Calculated properties

1. cubic ordered SrTe₀.₇₅S₀.₂₅ (Pm3̄m, #221), uniaxial strain ε = +2% along [001]: PET-OMat-S (machine-learned potential) E_strained − E_unstrained 3.078 meV per atom, applied uniaxial stress (σ > 0 for tension) 1.331 GPa
2. monoclinic Co-Pd-Ni compound Co₃PdNi₄ (C2/m, #12), (100) biaxial strain, ε = -2%: SevenNet-0 (machine-learned potential) E_strained − E_unstrained 5.895 meV per atom, average in-plane normal stress (+ tensile, − compressive) -4.316 GPa
3. monoclinic Cu₂HfSSe₂ (C2/m, #12), [010] axis strained by +2.4%, remaining dimensions unchanged: BEEF-vdW E_strained − E_unstrained 3.659 meV per atom, applied uniaxial stress (σ > 0 for tension) 2.400 GPa
4. HfZr2Pd4As4 (Pm), +2.25% uniaxial strain along [001], other dimensions held: r2SCAN E_strained − E_unstrained 6.376 meV per atom, applied uniaxial stress (σ > 0 for tension) 4.894 GPa
5. trigonal Pb₆SSe₄Te (P3m1, #156), (0001) biaxial strain, ε = +2.4%: N12 E_strained − E_unstrained 6.753 meV per atom, average in-plane normal stress (+ tensile, − compressive) 1.588 GPa
6. rhombohedral ordered GaTe₀.₅S₀.₅ (R3m, #160), uniaxial strain ε = -1% along [11̄00]: PBEsol+D3 E_strained − E_unstrained 0.547 meV per atom, applied uniaxial stress (σ > 0 for tension) -0.682 GPa
7. tetragonal Mn-Ag compound MnAg₃ (P4/mmm, #123), shear strain of +3.6% between the [110] and [001] directions: PET-OMat-S (machine-learned potential) E_strained − E_unstrained 2.937 meV per atom, τ 1.491 GPa
8. zinc-blende CoN, +2% (110) biaxial strain, out-of-plane dimension fixed: CHGNet 0.3.0 (machine-learned potential) E_strained − E_unstrained 7.305 meV per atom, average in-plane normal stress (+ tensile, − compressive) 5.745 GPa
9. orthorhombic Co-Ni-Al compound CoNi₃Al₄ (Pmmm, #47), (100) biaxial strain, ε = +2%: PBEsol (remark: doubtful) E_strained − E_unstrained 5.057 meV per atom
10. L12 Ni₃In, shear strain of +1.8% between the [110] and [001] directions: HISS (remark: doubtful) E_strained − E_unstrained -202.5 meV per atom, τ 1.382 GPa
11. La2NiCuSi4 (Amm2), -2.4% biaxial strain in the (001) plane: MACE-MPA-0 (machine-learned potential) E_strained − E_unstrained 10.32 meV per atom, average in-plane normal stress (+ tensile, − compressive) -3.851 GPa
12. FeAl (Pm-3m), +1% uniaxial strain along [110]: SevenNet-l3i5 (machine-learned potential) E_strained − E_unstrained 1.008 meV per atom, applied uniaxial stress (σ > 0 for tension) 2.718 GPa
13. PtCu3 (P4/nmm), +2.4% biaxial strain in the (001) plane, other dimensions held: PBEsol (remark: doubtful) E_strained − E_unstrained 16.34 meV per atom
14. triclinic ScPS₄ (P1̄, #2), (001) biaxial strain, ε = -1.5%: PET-OMAD-S+D3(BJ) (machine-learned potential) E_strained − E_unstrained 2.771 meV per atom, average in-plane normal stress (+ tensile, − compressive) -1.526 GPa
15. monoclinic ordered KZr₀.₅Ti₀.₅O₃ (Cm, #8), uniaxial strain ε = +1.6% along [100]: r2SCAN E_strained − E_unstrained 1.100 meV per atom, applied uniaxial stress (σ > 0 for tension) 1.639 GPa
16. arsenopyrite-type IrN₂, (100) biaxial strain, ε = -0.75%: PET-MAD-S 1.6 (machine-learned potential) E_strained − E_unstrained 2.699 meV per atom, average in-plane normal stress (+ tensile, − compressive) -6.218 GPa
17. tetragonal manganese cobalt germanide (Mn₂CoGe) (P4/mmm, #123), (001) biaxial strain, ε = -1.5%: MACE-MPA-0 (machine-learned potential) E_strained − E_unstrained 2.478 meV per atom, average in-plane normal stress (+ tensile, − compressive) -2.188 GPa
18. trigonal ordered CuGa₀.₅Al₀.₅O₂ (P3̄m1, #164), (0001) biaxial strain, ε = -0.8%: PBEsol E_strained − E_unstrained 2.145 meV per atom
19. Cr2S3Se (P3m1), +0.5% biaxial strain in the (0001) plane: rev-vdW-DF2 E_strained − E_unstrained 0.557 meV per atom, average in-plane normal stress (+ tensile, − compressive) 1.168 GPa
20. Ti4TaAl5 (P4/mmm), +1.6% biaxial strain in the (001) plane, other dimensions held: EAM (force field) (remark: doubtful: it relaxed to a cell whose proportions differ from the given one's by over 8%) E_strained − E_unstrained 4.849 meV per atom, average in-plane normal stress (+ tensile, − compressive) 2.602 GPa
21. tetragonal La₂Hf₂O₅Se₂ (I4/mmm, #139), +1.5% (001) biaxial strain, out-of-plane dimension fixed: SevenNet-0 (machine-learned potential) E_strained − E_unstrained 5.615 meV per atom, average in-plane normal stress (+ tensile, − compressive) 3.101 GPa
22. KVCl6 (F-43m), +1% uniaxial strain along [111]: r2SCAN E_strained − E_unstrained 0.053 meV per atom, applied uniaxial stress (σ > 0 for tension) 0.150 GPa
23. orthorhombic Fe-Co-Mn compound FeCoMn (Pnma, #62), uniaxial strain ε = +1% along [010]: MEAM (force field) E_strained − E_unstrained 0.761 meV per atom, applied uniaxial stress (σ > 0 for tension) 2.087 GPa
24. rhombohedral CaSiF₆ (R3̄, #148), uniaxial strain ε = -2% along [0001]: r2SCAN (remark: doubtful: the pseudopotential, basis or grid may have caused an error) E_strained − E_unstrained 0.335 meV per atom